Calculated properties

With r2SCAN, we obtain for cubic Ag3PO4 a formation energy per atom of -1.22 eV/atom. When it is measured, the formation enthalpy is -1005 kJ/mol (298 K).